An O atom (in CHO2; bonded to C; accepting an H bond from N) of the adsorbed product of the step NH2* + HCOOH → O2CH* + NH3 on β-Si3N4(10-10) with 4.5 NH2 and 4.5 NH per nm² (coverage 0.76 per nm²) was studied in r2SCAN+rVV10 (remark: the product may have lower forms), where its bond length O-C equals 1.21 Å, its hydrogen-bond length from H to its acceptor (accepted from N) equals 2.24 Å and its height above the adsorbate-free surface's top heavy atom equals 0.5 Å. Within r2SCAN+rVV10, a Janus monolayer of SnS-type SnSiS2 with the SiS half above and the SnS half below (in a form that is relaxed from a start with the two planes slid opposite ways, and the metals close together between the chalcogens, on the polar form's lattice) (remark: not checked against measurements; the gap closes away from the polar form, so it's sensitive to the k-mesh) is found to have an energy relative to the polar form of -221.84 meV per 4-atom cell. ring fragment cyclo[C(CHCH3)CHCHCHCH] adsorbed on the Al-terminated NiAl(100) facet was studied in rev-vdW-DF2, where its zero-point energy change on adsorption equals -0.01 eV, its net Bader charge on the adsorbate equals -1.61 e, its work function change on adsorption (one adsorbate per 1.0 nm²) equals -0.61 eV and its highest harmonic wavenumber of the adsorbate equals 3110 cm-1. Within r2SCAN, a Ga atom (bonded to 4 O; 3.99 Å from the defect) at interstitial H (charge +1; as a hydroxyl; nearest metals Ga at 2.4 Å, Zn at 2.6 Å, Zn at 2.6 Å, Ga at 2.6 Å and Zn at 2.7 Å) in amorphous GaZnO_x (Ga/Zn = 1/1) (remark: such values missed their lab check; a learned potential made the glass) is found to have a quadrupole coupling C_Q of ⁷¹Ga of 22.7 MHz and a field-gradient asymmetry η of 0.36.